| Compound | Space group | Case | Method | Remark | Result |
|---|---|---|---|---|---|
| monoclinic HZO | Pc | C substituting for O paired with the H interstitial (C(O)–H(i)), ferroelectric orthorhombic phase with alternating (001) planes of Hf and Zr, q = +1, at the O site neighboring 2 Zr at 2.04–2.16 Å and 1 Hf at 2.13 Å | r²SCAN | - | atoms-in-molecules (AIM) charge of one oxygen atom 1.8 Å from the defect's center -1.20 e; atoms-in-molecules (AIM) charge of one zirconium atom 2.3 Å from the defect's center 2.49 e; atoms-in-molecules (AIM) charge of one oxygen atom 2.4 Å from the defect's center -1.33 e; atoms-in-molecules (AIM) charge of one hafnium atom 2.4 Å from the defect's center 2.56 e; ⟨q_Bader⟩ over 2 O atoms at 2.6 Å from the defect centre -1.33 e; atoms-in-molecules (AIM) charge of one oxygen atom 2.7 Å from the defect's center -1.34 e |
| substitutionally disordered FCC Cu0.75Ag0.25 | - | - | r²SCAN | - | a_0 3.730 Å; average Ag-Ag bond length 2.741 Å; mean Ag-Cu bond length 2.677 Å; average Cu-Cu bond length 2.604 Å |
| silicon (100)-(2×1) with a single hydrogen on each dimer atom, after 0.8 H per nm² are replaced by fluorine | - | simulation cell with a 1.18 nm² cross-section parallel to the surface | HSE06//r2SCAN+rVV10 | r2SCAN+rVV10 missed its lab check on level shifts | shift of the vacuum level from the unmodified surface, relative to the potential deep in the slab 0.21 eV |
| gaseous ScCl3(OMe2) | - | name: trichloro(dimethyl ether)scandium | PBE0-D3(BJ)//ωB97X-D3(BJ) | not checked against measurements | vertical ionization energy 10.38 eV; AIE 9.76 eV; adiabatic electron affinity 0.61 eV; vertical electron detachment energy of the anion 1.37 eV |